DFT results

| Formula | System | Method | Remark | ¹⁷O quadrupole coupling constant (C_Q) [MHz] |
|---|---|---|---|---|
| amorphous In-Ga oxide (In:Ga = 1:5) | O atom (bonded to 3 Ga; 3.00 Å from the defect) at an O vacancy holding two H (charge 0; as two H on metals; the missing O was bonded to 1 In and 2 Ga; nearest metals Ga at 2.0 Å, In at 2.0 Å, Ga at 2.4 Å, Ga at 3.0 Å and Ga at 3.2 Å) | LAK on r2SCAN geometries | such values missed their lab check; a learned potential made the glass | 5.19 |
| amorphous ternary oxide containing gallium and zinc in a mole ratio of 1 to 5 | O atom (bonded to 1 Ga and 3 Zn; 3.49 Å from the defect) at an O vacancy holding one H (charge -1; as H on metal; the missing O was bonded to 1 Ga and 3 Zn; nearest metals Zn at 1.6 Å, Zn at 2.2 Å, Zn at 2.2 Å, Ga at 2.3 Å and Zn at 3.3 Å) | LAK on r2SCAN geometries | such values missed their lab check; a learned potential made the glass; it may ionize in a larger cell; metals trap two of the electrons, and in HSE06 such forms are almost never as stable as charge +1; the sign means little, as η is near 1 | -2.07 |
| amorphous multicomponent oxide with In, Ga and Zn cations in a mole ratio of 4:1:1 | O atom (bonded to 3 In; to 4 In without the defect; 3.21 Å from the defect) at interstitial H (charge -1; as a hydroxyl; nearest metals In at 2.6 Å, In at 2.7 Å, In at 2.7 Å, In at 2.7 Å and In at 2.7 Å) | HSE06 on r2SCAN geometries | such values missed their lab check; a learned potential made the glass; the structure isn't a minimum in HSE06; it may ionize in a larger cell; metals trap two of the electrons, and in HSE06 such forms are almost never as stable as charge +1 | 5.12 |
| amorphous ternary oxide containing indium and zinc in a mole ratio of 1 to 1 | O atom (bonded to 1 In and 2 Zn; 3.41 Å from the defect) at an O vacancy with one H 2.0 Å away (charge -1; as H on metal; the missing O was bonded to 1 In and 3 Zn; the metals nearest to the vacant site are In at 1.6 Å, Zn at 1.9 Å, Zn at 2.1 Å, Zn at 2.6 Å and Zn at 3.3 Å) | HSE06 on r2SCAN geometries | such values missed their lab check; a learned potential made the glass; it may ionize in a larger cell; metals trap two of the electrons, and in HSE06 such forms are almost never as stable as charge +1 | 2.57 |